Computed values

AuGe$_{3}$Te$_{4}$ in Imm2; r2SCAN+rVV10; reflectance (450 nm) 75 %; reflectance (550 nm) 75 %; reflectance (633 nm) 76 %; reflectance (650 nm) 76 %